First-principles data

| compound | symmetry | system | method | remark | result |
|---|---|---|---|---|---|
| CdB2Te4 | I422 | - | AM05 | - | density of states within about 0.2 eV of the Fermi level 0.133 states/eV per atom |
| rhombohedral V3Cr3RhGa | R3 | using the V3Mo3RhGa cell parameters | r²SCAN | doubtful | density of states within about 0.2 eV of the Fermi level 0.690 states/eV per atom; spin polarisation near the Fermi level -28.24 %; largest spin moment on one atom 2.713 μB |
| rhombohedral RuGaH6 | R-3 | - | DFT-LDA | - | density of states within about 0.2 eV of the Fermi level 0.623 states/eV per atom; spin polarisation near the Fermi level -86.26 %; largest spin moment on one atom 0.732 μB |
| tetragonal CrFe5Al2 | I4/mmm | -1.2% [001] uniaxial strain | r²SCAN | doubtful: it relaxed to a cell whose proportions differ from the given one's by over 8% | density of states within about 0.2 eV of the Fermi level 0.549 states/eV per atom; spin polarisation near the Fermi level 1.60 %; largest spin moment on one atom 2.735 μB; orbital moment of the most magnetic element 0.050 μB; energy relative to the unstrained cell 0.167 meV/atom; uniaxial stress, positive in tension -1.027 GPa |
| orthorhombic CaCu2Sn2 | Cmcm | - | HSE | - | density of states within about 0.2 eV of the Fermi level 0.280 states/eV per atom |
| tetragonal Cr2Ru3Al | P4/mmm | - | WC | - | density of states within about 0.2 eV of the Fermi level 0.918 states/eV per atom; spin polarisation near the Fermi level 63.42 %; largest spin moment on one atom 1.395 μB; magnetocrystalline anisotropy (positive for an easy axis) 0.023 meV/atom; magnetocrystalline anisotropy per volume (positive for an easy axis) 0.284 MJ/m³; orbital moment of the most magnetic element 0.019 μB |
| cubic VCo | Pm-3m | ε = +3% along [111], all other strain components zero | DFT-LDA | - | density of states within about 0.2 eV of the Fermi level 1.408 states/eV per atom; mean Fermi velocity 2.394 10⁵ m/s; spin polarisation near the Fermi level 37.19 %; largest spin moment on one atom 1.113 μB; magnetocrystalline anisotropy (positive for an easy axis) 0.000 meV/atom; magnetocrystalline anisotropy per volume (positive for an easy axis) 0.002 MJ/m³ |
| cubic trititanium aluminide (Ti3Al) | Pm-3n | using the V3Al cell parameters | GGA-PBEsol | - | density of states within about 0.2 eV of the Fermi level 1.161 states/eV per atom |
| Zr4Ag | C2/m | - | GGA-PBEsol | - | density of states within about 0.2 eV of the Fermi level 1.072 states/eV per atom |
| hexagonal Sc3CoGa3Ge2 | P-62m | -1.5% [1-100] uniaxial strain | AM05 | - | density of states within about 0.2 eV of the Fermi level 0.316 states/eV per atom |
| Ir2RhCo4Ni | P4/mmm | - | GGA-PBEsol | - | density of states within about 0.2 eV of the Fermi level 1.602 states/eV per atom; spin polarisation near the Fermi level -8.84 %; largest spin moment on one atom 0.955 μB; orbital moment of the most magnetic element 0.069 μB; shear modulus (Hill average) 152.9 GPa; Young's modulus (Hill average) 379.3 GPa |
| tetragonal V5Mn4Cu | P4/mmm | at 9 gigapascals | v2-sregTM | - | density of states within about 0.2 eV of the Fermi level 0.522 states/eV per atom |
| trigonal Sc6Sn2C | P-3m1 | using the Sc6Sn2O cell parameters | GGA-PBEsol | doubtful: the average over energy may be far from the value at the Fermi level itself, and can even change the other way | density of states within about 0.2 eV of the Fermi level 1.201 states/eV per atom |
| rhombohedral Zr4VO3N2 | R-3m | - | MS-B86bl | - | density of states within about 0.2 eV of the Fermi level 0.309 states/eV per atom; largest spin moment on one atom 2.200 μB |
| monoclinic K2Na2CuPdS4 | Cm | - | BEEF-vdW | - | density of states within about 0.2 eV of the Fermi level 0.276 states/eV per atom |
| tetragonal PbHgS2 | P4/mmm | - | BEEF-vdW | - | density of states within about 0.2 eV of the Fermi level 0.322 states/eV per atom |
| TaCo4Au | F-43m | no spin | HSE | - | density of states within about 0.2 eV of the Fermi level 0.970 states/eV per atom |
| hexagonal germanium selenide (GeSe) | P6_3/mmc | under biaxial strain of +1.2% in the (10-10) plane | HISS | - | density of states within about 0.2 eV of the Fermi level 0.032 states/eV per atom; energy relative to the unstrained cell 2.174 meV/atom; mean in-plane stress, positive in tension 1.301 GPa |
| ZrPdGe4 | P2/m | - | DFT-LDA | - | density of states within about 0.2 eV of the Fermi level 0.475 states/eV per atom |
| TaMoRuIr5 | Pmm2 | - | HSEsol | - | density of states within about 0.2 eV of the Fermi level 0.281 states/eV per atom |
| rhombohedral CaPt4In2Sn | R-3m | - | HSEsol+SOC | - | density of states within about 0.2 eV of the Fermi level 0.305 states/eV per atom |
| rhombohedral VCo2Si3 | R3m | ε = +1.5% along [0001], all other strain components zero | GGA-PBEsol | - | density of states within about 0.2 eV of the Fermi level 0.421 states/eV per atom; energy relative to the unstrained cell 2.843 meV/atom; uniaxial stress, positive in tension 4.884 GPa |
| epsilon-Ti2N | P42/mnm | - | r2SCAN+D3(BJ) | - | density of states within about 0.2 eV of the Fermi level 0.445 states/eV per atom |
| Ga2B3N3P2 | I-4m2 | at 6 GPa | HSE | doubtful | density of states within about 0.2 eV of the Fermi level 0.179 states/eV per atom |
| orthorhombic EuPtAl2 | Cmcm | - | HSE | - | density of states within about 0.2 eV of the Fermi level 0.404 states/eV per atom; spin polarisation near the Fermi level 11.60 %; largest spin moment on one atom 6.964 μB |
| tetragonal MgScBi | P4/nmm | - | GGA-PBEsol | - | density of states within about 0.2 eV of the Fermi level 0.873 states/eV per atom |
| cubic Hf6InBi | Pm-3 | - | AM05 | - | density of states within about 0.2 eV of the Fermi level 1.171 states/eV per atom |
| rhombohedral AuSn4Sb | R-3m | - | GGA-PBEsol | - | density of states within about 0.2 eV of the Fermi level 0.439 states/eV per atom |
| VRe8 | I4/mmm | - | DFT-LDA | - | density of states within about 0.2 eV of the Fermi level 0.968 states/eV per atom |
| orthorhombic vanadium digermanide (VGe2) | Fddd | - | r²SCAN | - | density of states within about 0.2 eV of the Fermi level 0.629 states/eV per atom; shear modulus (Hill average) 89.83 GPa; Young's modulus (Hill average) 222.3 GPa; Poisson's ratio (Hill average) 0.237; longitudinal speed of sound in a polycrystal 5.904 km/s; transverse speed of sound in a polycrystal 3.465 km/s |
| W2TiS2Se4 | P3m1 | -3.6% uniaxial strain along [11-20] | DFT-LDA | - | density of states within about 0.2 eV of the Fermi level 0.221 states/eV per atom |
| tetragonal Ru3Co2 | I4/mmm | ε = +2.4% along [001], all other strain components zero | DFT-LDA | - | density of states within about 0.2 eV of the Fermi level 1.298 states/eV per atom; spin polarisation near the Fermi level -8.15 %; largest spin moment on one atom 1.038 μB; magnetocrystalline anisotropy (positive for an easy axis) -0.010 meV/atom; magnetocrystalline anisotropy per volume (positive for an easy axis) -0.130 MJ/m³; orbital moment of the most magnetic element 0.047 μB |